{"formula": "Co8AlO4(PO4)3F4", "sg": "P1", "xc": "r²SCAN+U", "heat of formation [eV atom⁻¹]": -2.05}